First-principles data

When FrSiH3 (space group Pnma) is calculated with r2SCAN shifted to the HSE06 gap, the refractive index at long wavelengths is 1.86, the electronic permittivity is 3.46, the refractive index at 589 nm is 1.96, the birefringence at long wavelengths is 0.029, the birefringence at 589 nm is 0.033 and the Abbe number is 9.8.
When PdGeTe3 (space group C2/m) is calculated with r2SCAN+rVV10, the elastic constant (C44) is 22.9 GPa, the elastic constant (C55) is 7.7 GPa, the elastic constant (C66) is 9.8 GPa, the elastic constant (C15) is 2.0 GPa, the elastic constant (C25) is -0.4 GPa and the elastic constant (C35) is 0.1 GPa.
When SnGe2S6 (space group C2/c) is calculated with r2SCAN+rVV10, the elastic constant (C46) is 5.6 GPa.
We ran r2SCAN+rVV10 on Bi4Sr12PN3 (space group Im-3m) and found that its nearest neighbours (Sr–N) is 2.50 Å, its nearest neighbours (Sr–P) is 2.83 Å and its nearest neighbours (Sr–Bi) is 3.77 Å.
When C5H4O3 (space group P212121) is calculated with r2SCAN+rVV10, the nearest neighbours (C–H) is 1.08 Å, the nearest neighbours (C–O) is 1.20 Å and the nearest neighbours (C–C) is 1.33 Å.
We ran r2SCAN on Co2FeSi (space group P4/mmm) and found that its electrons per atom (filled shells, Co 3d) is 7.9, its band centre from the Fermi level (filled shells, Co 3d) is -2.97 eV, its electrons per atom (filled shells, Fe 3d) is 6.6, its band centre from the Fermi level (filled shells, Fe 3d) is -3.95 eV, its electrons per atom (filled shells, Si 3p) is 3.1 and its band centre from the Fermi level (filled shells, Si 3p) is -5.56 eV.
We ran r2SCAN+U on NpMnBaO5 (space group C2/c) and found that its net magnetic moment is 0.75 μB/atom.
We ran r2SCAN+rVV10 on C11H11F3N2O4S (space group P-1) and found that its electrons per atom (filled shells, N 2p) is 3.3, its band centre from the valence band top (filled shells, N 2p) is -7.20 eV, its electrons per atom (filled shells, S 3p) is 1.4, its band centre from the valence band top (filled shells, S 3p) is -7.30 eV, its electrons per atom (filled shells, F 2p) is 5.1 and its band centre from the valence band top (filled shells, F 2p) is -7.03 eV.